Computed values

- cadmium germanium diphosphide chalcopyrite, rhenium replacing cadmium (Re_Cd), site fraction 1/10: MS0 (remark: doubtful: it includes the strain energy of another functional's geometry) substitutional energy 2.56 eV
- SrZnC2N4 (P2_1/m, #11): DFT-PBEsol theoretical largest spacing between adjacent energy levels near the Fermi level 2.963 eV, theoretical energy gap between occupied and unoccupied states 2.963 eV
- Tl3TeO3F3 (R3, #146), zinc replacing thallium (Zn_Tl) (next to 3 F and 3 O), site fraction 1/9: r2SCAN+rVV10 total spin moment per cell 1 μB, maximum spin magnetic moment on a single atom 0.227 μB
- (1 1 0)-oriented Zr4CoPd surface (P4/mcc, #124), 9.1 Å slab: DFT-r2SCAN E_vac − E_F 3.27 eV
- Au2SnBi (P-6m2): MS-PBEl DOS near E_F (about ±0.2 eV) 0.454 states/eV per atom
- NbS2 (niobium disulphide) (R3m, #160), two-dimensional structure, 1L nanosheet: DFT-PBEsol DOS near E_F (about ±0.2 eV) 0.638 states/eV per atom
- ordered Hg2NI0.5Cl0.5 (P6_3/mmc, #194): DFT-r2SCAN ΔE_f 0.10 eV atom⁻¹
- Au3SnBi3, film with its surfaces parallel to the (10-11) planes, thickness ≈ 14 Å, indices referred to the ordered cell: optB88-vdW DOS near E_F (about ±0.2 eV) 0.408 states/eV per atom
- orthorhombic strontium hafnium oxide (Pnma, #62), selenium replacing oxygen (Se_O) (site 1 of 2), site fraction 1/24: DFT-HSE06 cell length a 5.782 Å, cell parameter along the b axis 8.499 Å, c lattice constant 5.778 Å, mean dopant–neighbour distance over the 2 closest atoms 2.513 Å, change in cell volume per atom 4.011 %
- Mg2Hg5Te7 (Cm, #8), neutral magnesium vacancy (V_Mg) (site 2 of 2), supercell of 42 atoms: DFT-r2SCAN theoretical energy gap between occupied and unoccupied states 0.000 eV
- (1 0 0)-oriented ThCuPO surface (P4/nmm, #129), 5.8 Å slab: BEEF-vdW E_vac − E_F 3.72 eV
- Sn2Se3 (tin sesquiselenide) (R-3c, #167): PET-OMAD-S (machine-learned potential) atomic volume 27.3 Å³ per atom
- Cs2LiTlCl6 (Fm-3m), neutral Cs vacancy, 30-atom cell, from the pure elements: MACE-MPA-0 (machine-learned potential) E_f 4.56 eV
- Ga5Al2As7 (Imm2), Zn substituting for Ga (site 3 of 3), 1 in 10: DFT (LDA) (remark: doubtful: it includes the strain energy of another functional's geometry) substitutional energy 1.00 eV
- Nb5WPtAl (Pmm2, #25): DFT-r2SCAN ΔE_f -0.30 eV atom⁻¹
- KAgOsCl6 (P1, #1): HSEsol total spin moment per cell 6 μB, maximum spin magnetic moment on a single atom 1.349 μB
- La2Rh4ZnGa3 (P-4m2, #115), neutral gallium vacancy (V_Ga) (5-fold site), pure-element reservoirs, 30-atom supercell: DFT-PBEsol E_f 2.26 eV
- Li2TiO3 (C2/c): DFT (LDA) (remark: doubtful: it includes the strain energy of another functional's geometry) ΔE_f -2.93 eV atom⁻¹; vs experimental value: Li2TiO3 (A): formation enthalpy -1670.7 kJ/mol, or -2.8859 eV/atom (298 K)
- Y5LuRu4Ni2 (I4/mmm, #139): PET-OMat-S (machine-learned potential) ΔE_f -0.36 eV atom⁻¹
- YZrGe (P4/nmm, #129): PET-MAD-S 1.6 (machine-learned potential) (remark: without LO-TO splitting) highest-frequency Γ mode without LO–TO splitting 237 cm⁻¹
- ZnAlPS (R3m, #160): DFT-HSE06 (remark: doubtful) effective mass of electrons 0.36 mₑ
- CuP2O4H4 (P21/c): rVV10 theoretical largest spacing between adjacent energy levels near the Fermi level 3.255 eV, theoretical energy gap between occupied and unoccupied states 0.988 eV
- (0 0 1)-oriented Ba2MoO4 surface (I4/mmm, #139), 20.2 Å slab: PBEsol+DMFT largest paramagnetic-state d-shell local moment at long times 1.087 μB, largest unscreened (instantaneous) d-shell local moment 1.939 μB, QP mass enhancement 2.231
- (1 0 1)-oriented TiNb4Ge3 surface (I4/mcm, #140), 4.5 Å slab: DFT-PBEsol DOS near E_F (about ±0.2 eV) 0.908 states/eV per atom